tetragonal CsO₂ / r2SCAN0 / spin moment of O: 0.32 μB